- Td-tungsten telluride: DFT-LDA mean atomic volume 25 Å³/atom